DFT results

compound & symmetry & method & bulk modulus B [GPa] & experiment \\
\hline
YRhAuCu & Pmmm & GGA-PBEsol & 142 & - \\
cubic cadmium(II) sulfide & F-43m & PET-MAD-S 1.6 (machine-learned potential) & 60 & CdS (P63mc): bulk modulus 59 GPa \\
SrPdCd4 & P-6m2 & PET-OMat-S (machine-learned potential) & 51 & - \\
Hf2ZrC2N & I4mm & GGA-PBEsol & 257 & - \\